Simulation summary

- amorphous SiO2 with 4.1 F per nm², ligand transfer F* + AlH(CH3)2 → H* + AlF(CH3)2, which hands H to a top Si atom (originally bonded to 3 O and 1 F), 1.45 nm² cell: ωB97M-V//r2SCAN+rVV10 (remark: not checked against measurements; one patch of a glass that a learned potential made; the surface is metastable, as it has a lower form) adsorption energy of the unreacted molecule (negative = exothermic) -0.70 eV, reaction energy from the separated reactants to the separated products -0.51 eV, reaction energy to the adsorbed products, referenced to the separated reactants, excluding desorption -0.76 eV, reaction energy of the product desorption step 0.25 eV
- hafnium(IV) oxide (space group Pca2_1), (Zr_Hf + O_i) complex, charge -1, spin 1/2, about C1 symmetry, nucleus: Hf with 8 O at 2.06 to 2.48 Å, 2.1 Å from the atom with the most spin: DD-PBE0 on HSE06 geometries (remark: this charge is never the stable one; the electron may be partly the host's own) spin-up minus spin-down electron count in the atom's Voronoi cell -0.012 electrons
- elementary step Si3H8* → SiH3SiHSiH3* + H* on δ-phase Ni2Si(100) in the b < a < c axis setting (Ni termination) with Cl pre-adsorbed at 5.7 per nm², 1.05 nm² cell: harmonic transition-state theory on optB88-vdW//rev-vdW-DF2 (remark: the same calculation in rev-vdW-DF2 missed its lab check on clean surfaces' barriers; an adsorbed state may be short-lived; it may split as it lands) log10 k_fwd (s⁻¹) at 200 °C 8.7, log10 k_fwd (s⁻¹) at 300 °C 9.3, log10 k_fwd (s⁻¹) at 400 °C 9.8
- vacancy-compensated Gd-doped Pca2₁ HfO2, Gd on 6.25% of cation sites and vacancies on 1.56% of O sites, (001) film at 0% biaxial strain, one quasi-random Hf30Gd2O63 cell, lowest unconstrained path found for polarization reversal in 32 formula units: r2SCAN+rVV10 (remark: not checked against measurements; the path passes a structure below both polar states) ferroelectric switching barrier 34.2 meV per formula unit
- rupture of the silicon–oxygen bond of the low-k organosilicate model compound Si(CH3)(OH)2-OSiH3 by the OH⁻ anion in an aqueous medium, 2 further explicit waters, etchant at 1 mol/L, associative path: ωB97M-V/SMD//B3LYP-D4 (remark: this method missed its lab check) gas-phase electronic contribution to the activation free energy at 25 °C 25.3 kJ/mol, continuum solvation contribution to the Gibbs energy of activation at 25 °C 26.8 kJ/mol, ΔZPE term of the free-energy barrier ΔG‡ at 25 °C -1.6 kJ/mol, thermal enthalpy part of the Gibbs energy barrier at 25 °C -3.4 kJ/mol, entropy correction (-TΔS) to the Gibbs activation energy at 25 °C 7.4 kJ/mol
- (2×2)-O/Ru(0001) (0.25 ML, hcp hollow), C atom (bonded to 3 H and C; one of 8 alike) of intact adsorbed Hf(NEt2)4, coverage 0.57 per nm²: r2SCAN ΔSCF on r2SCAN+rVV10 geometries (remark: not checked against measurements; the hole is probably overscreened in this small cell; a charge-transfer final state, so the main line may lie higher) core-level C 1s binding-energy shift (relative to C bonded to 3 H and C in gaseous Hf(NEt2)4, after adding the adsorbate-free surface's work function) 0.14 eV, final-state (screening) part of the C 1s shift (relative to C bonded to 3 H and C in gaseous Hf(NEt2)4, after adding the adsorbate-free surface's work function) -1.05 eV
- monoclinic zirconium(IV) oxide (space group P2_1/c), (C_O + Ge_Zr) complex, charge +4, at a 3-fold site of O, C1 symmetry, local vibrational mode: the 2nd highest of 3, mainly a stretch of O-C: HSE06 at r2SCAN's lattice (remark: its lab check passed, but had no case like this) ω_harm 1465 1/cm
- unmodified aluminum (111), ordered monolayer of the thiol C4H10S (R-SH → RS* + ½ H2, R = butyl), 3.63 molecules per nm², 1 per cell: BEEF-vdW on rev-vdW-DF2 geometries (remark: not checked against measurements; a thicker slab binds a little more weakly) monolayer formation energy per molecule from the uncoated substrate and the vapor (negative values favorable) -1.29 eV
- tetraboron carbide (space group Cm), Ag_i center, in the growth that favours it most, with chemical potentials relative to the elements of 0 eV for Ag: r2SCAN with HSE06 band edges (remark: a lower state may be missing; not checked against measurements) formation energy (charge +2, Fermi level at VBM) 6.71 eV, formation energy (charge +1, Fermi level at VBM) 5.77 eV, formation energy (charge 0, Fermi level at VBM) 8.97 eV, formation energy (charge -1, Fermi level at VBM) 11.22 eV, formation energy with the Fermi level at midgap 7.67 eV
- layered hexagonal phase of Al0.67Sc0.33N containing zinc at 8.33% and hafnium at 8.33% of the cation sites, constrained to stay flat, stress-free, one quasi-random Al24Sc16Hf4Zn4N48 cell: HSE06 on r2SCAN+rVV10 geometries (remark: this method missed its lab check) theoretical energy gap (counting any defect levels) 2.20 eV
- a-InZnO (In:Zn = 1:1), 11 O atoms (those within 4 Å of the defect) at an O vacancy (charge +2; the missing O was bonded to 4 In; nearest metals In at 2.2 Å, In at 2.3 Å, In at 2.4 Å, In at 2.8 Å and Zn at 3.2 Å): r²SCAN (remark: not checked against measurements; a learned potential made the glass; without the cell's charged background, about 0.2 eV higher per unit of positive charge) initial-state contribution to the mean oxygen 1s binding-energy shift from the same atoms in the absence of the defect 0.18 eV
- p(2×1)-O/Mo(110) with O at 0.5 ML in 3-fold hollow sites, one impact of a neutral 15 eV Ar atom, incident along the normal, aimed at a point 0.1 Å from the highest Mo atom, on a line that passes 1.77 Å from O 1.1 Å above the top and 1.78 Å from O 1.1 Å above the top, slab at 0 K, depths below the host's highest atom, negative above it: r2SCAN molecular dynamics (remark: one trajectory, not a mean) kinetic energy of the projectile at t = 1.3 fs 15.03 eV, kinetic energy of the projectile at t = 8.9 fs 14.94 eV, kinetic energy of the projectile at t = 16.6 fs 14.36 eV, kinetic energy of the projectile at t = 24.7 fs 11.84 eV, kinetic energy of the projectile at t = 36.3 fs 1.72 eV, kinetic energy of the projectile at t = 51.4 fs 4.77 eV
- AlN(0001), with NH2 on three in four of the top Al atoms and NH3 on the rest, surface N atom (bonded to 2 H, and to C of the adsorbate; accepting an H bond from N, donating an H bond to N; 1.8 Å above the adsorbate-free surface's top heavy atom) beside reacted CO2 (turned into CH2NO2 (with NH2 from the slab, on Al)), coverage 1.00 per nm²: r2SCAN on r2SCAN+rVV10 geometries (remark: the slab has an unscreened polarization field; other products may be lower) ground-state q_Bader(N) -1.39 e, atoms-in-molecules (AIM) charge on N with the core vacancy present and its charge counted -1.29 e
- (0001) face of alpha-phase Al2O3, hydroxylated to 5.1 terminally bound and 5.1 bridge-bonded OH per nm², C atom (bonded to 3 H and C) of intact adsorbed acetic acid, coverage 0.73 per nm²: r2SCAN ΔSCF on r2SCAN+rVV10 geometries (remark: a bond of the surface opens) C 1s binding energy (referenced to the vacuum level of the adsorbate-free surface, calibrated to one measured line) 291.73 eV
- carbon (space group Fd-3m), Fe_i center, charge +2, no free-carrier scattering, 1e20 defects/cm³: PBEsol (partly with r2SCAN force constants) + T-matrix and Boltzmann transport (remark: the same calculation in r2SCAN missed its lab check on dopants that give free carriers; from a small supercell, whose images affect the defect strongly) κ_lat(200 K) 586 W m-1 K-1, κ_lat(400 K) 311 W m-1 K-1, κ_lat(600 K) 287 W m-1 K-1
- ligand-transfer intermediate in the gas-phase reaction RuF5 + SiH2I2 → RuF4I + SiH2FI, quartet, whose only reacting bonds are the old Ru-F and the new Si-F: PBE0-D3(BJ)//ωB97X-D3(BJ) (remark: not checked against measurements) ΔH(298 K) relative to separated reactants -62.5 kJ/mol
- hafnium(IV) carbide (space group Fm-3m), diffusion of interstitial Na: RPBE on r2SCAN geometries (remark: not checked against measurements) 3D migration barrier 1.07 eV, formation energy of the highest transition state for Na migration, referenced to bulk Na 10.01 eV
- ordered Ga0.125Al0.875N (space group Cm), Pd_Al center, an ordered alloy, on the 2a site with 4 N neighbours at a mean 1.90 Å: DD-RSH-CAM full width at half maximum of the emission band at 300 K for electron capture at charge 0 0.55 eV
- 4H-carborundum, B at the Si position complexed with vanadium at the Si position, 4H polytype, charge -1, spin 1/2, on the hexagonal site of Si and the quasi-cubic site of Si, about C1 symmetry, nucleus: Si with 4 C at 1.85 to 1.89 Å, 3.11 Å from the atom with the most spin: DD-PBE0 on HSE06 geometries (remark: the isotropic part lacks core polarization) isotropic part of the ²⁹Si hyperfine tensor -36.2 MHz, anisotropic HF interaction constant b for ²⁹Si (defined by A∥ = a + 2b) -1.98 MHz
- HfZrO4 (space group Pc), La on Hf's site next to a vacancy of O, polar orthorhombic phase, Hf and Zr in alternate (001) planes, charge +1, on the O site with 2 Hf at 2.04 to 2.13 Å and 1 Zr at 2.17 Å, atom: O with 2 Zr at 2.11 to 2.24 Å, 1 Hf at 2.15 Å and 1 La at 2.44 Å, 2.4 Å from the defect: PBEsol ΔSCF on r2SCAN geometries (remark: such values missed their lab check) O 1s XPS chemical shift vs. the equivalent site in the defect-free crystal -0.27 eV, O 1s core-level binding energy shift relative to the average over O sites in the perfect crystal -0.04 eV
- c-boron nitride, (Si_B + V_N) complex, charge +1, spin 1/2, about Cs symmetry, nucleus: N with 4 B at 1.55 to 1.57 Å, 1.55 Å from the atom with the most spin, mean of 2 alike: HSE06 principal component of A(¹⁴N) with the smallest absolute value 5.79 MHz, ¹⁴N A-tensor eigenvalue of intermediate magnitude 5.82 MHz, largest-magnitude principal component of the nitrogen-14 hyperfine interaction 10.0 MHz, core-polarization contribution to the ¹⁴N isotropic hyperfine coupling constant -0.85 MHz
- amorphous In3GaZn2O8 capped with amorphous Al2O3, O atom (bonded to 1 H at 0.99 Å and 2 Al at 1.79 to 1.86 Å; bonded to the added H; 0.4 Å into the amorphous In3GaZn2O8 from the interface) at C on O's site with added H (charge +7; 0.6 Å into the amorphous In3GaZn2O8 from the interface) in a stack: HSE06 ΔSCF (remark: atoms' shifts narrowly missed their lab check; one small model of the interface; includes a wider rearrangement of the stack; an unsure alignment; atoms move off their sites) ΔEB(O 1s) relative to the same atom in the defect-free system 2.25 eV
- PdSi (space group Pnma), free-standing 1.84 nm thick (001) film, 24 atomic layers, both faces Si-terminated and cut 0.73 Å above the next Pd layer: r²SCAN (remark: not checked against measurements) excess energy with respect to bulk at 0 K 0.168 eV atom⁻¹, excess energy per unit nominal surface area at 0 K 1.67 J/m²
- Ga_As substitutional defect near the Al2O3/In0.5Ga0.5As(110) interface, 9.1 Å into the In0.5Ga0.5As from interface 2, the lower (110) face of In0.5Ga0.5As against Al2O3, at a site bonded to 2 Ga + 2 In, Fermi level at the VBM of In0.5Ga0.5As, against α-Ga and grey As: r²SCAN (remark: one site in one model; not checked against measurements) formation energy of the +1 charge state 2.39 eV, formation energy of the 0 charge state 2.20 eV, formation energy of the -1 charge state 2.38 eV, formation energy of the -2 charge state 2.80 eV
- initially bare In0.5Ga0.5As(110), after adsorbing 5.5 Cl per nm², 1.46 nm² cell: RPBE//r2SCAN+rVV10 (remark: a rebuilt layer, which a real surface needn't reach; r2SCAN+rVV10 missed its lab check on level shifts; the alloy is an ordered stand-in) vacuum level offset between the modified and unmodified surfaces (modified minus unmodified), referenced to the bulk-like region of the slab 1.63 eV
- silicon vacancy near the interface between SiO2 and Si0.75Ge0.25(110) strained to the Si lattice, 6.7 Å into the Si0.75Ge0.25 from interface 1, at a site bonded to 2 Ge + 2 Si: HSE06 (remark: one site in one model) net spin magnetic moment in charge state -3 1 Bohr magnetons, shortest Si-Ge internuclear distance across the vacancy with the defect in charge state -3 3.04 Å, peak single-atom spin from Hirshfeld population analysis, on Si, in the -3 charge state 0.17 Bohr magnetons
- hafnon (hafnium(IV) silicate), W_Hf center, in the growth that favours it most, with chemical potentials relative to the elements of -0.04 eV for W and -5.38 eV for Hf: r2SCAN with HSE06 band edges (remark: not checked against measurements) formation energy with the Fermi level at midgap 1.70 eV
- bixbyite yttrium sesquioxide, (Ca_Y + H_i) complex, charge 0, C1 symmetry, local vibrational mode: the 3rd highest of 3, a bend or wag of H across its bond to O: r²SCAN mode kinetic energy fraction on the defect H 0.91, fractional contribution to the kinetic energy of the mode from one oxygen atom located 0.98 Å from the defect hydrogen 0.03, displacement angle θ relative to ⟨110⟩ (defect H) 14 °
- glassy Al2SiO5, reaction Al-O + HBr → Al-Br + H-O of one molecule with one Al-O bond, at one 1.81 Å bond picked as typical, with the attacked Al bonded to 4 O, and the leaving O to 3 Al at angles of 110° and 115° to the bond: rev-vdW-DF2 on r2SCAN+rVV10 geometries (remark: not checked against measurements; a learned potential made the glass; the search is unsure in glasses with a metal) ΔE(free molecule + empty glass → pre-reaction complex) 2.04 eV
- non-crystalline In–Ga–Zn oxide with [In]:[Ga]:[Zn] = 2:1:3, O atom (neighbours Zn at 1.95 Å (which has 4 O), Zn at 1.96 Å (4 O), Ga at 1.98 Å (5 O), Zn at 2.09 Å (5 O)), defect-free, quenched sample 7, 1 eV broadening, energy scale calibrated to ZnO's measured peak: r2SCAN with a full core hole (remark: not checked against measurements; a learned potential made the glass) peak absorption cross section at the oxygen K edge (1st peak out of 6) 0.84 Mb, maximum cross-section σ_max of O K-edge absorption peak 2 of 6 0.77 Mb, maximum cross-section of the 3rd of 6 peaks in the O K-edge absorption spectrum 0.79 Mb, O K-edge absorption cross section at the 4th of 6 peaks 0.76 Mb, O K-edge absorption cross section at the 5th of 6 peaks 0.68 Mb, O K-edge absorption cross section at the 6th of 6 peaks 0.61 Mb
- Co(CO)3(NO) adsorbed on the CO-precovered Si-terminated CoSi2(111) surface (3.6 CO/nm²), 1.12 nm² cell: rev-vdW-DF2 Bader net charge Q_ads -0.63 e, ΔWF on adsorption -0.02 eV
- GaSb (space group F-43m), in shear on (001) along [110], other stresses relaxed: r²SCAN volume strain εV under 21% applied shear strain 0.7 %, volume strain εV under 24.5% applied shear strain 0.8 %, volume strain εV under 28% applied shear strain 0.9 %, volume strain εV under 31.5% applied shear strain 0.6 %, volume strain εV under 35% applied shear strain -1.1 %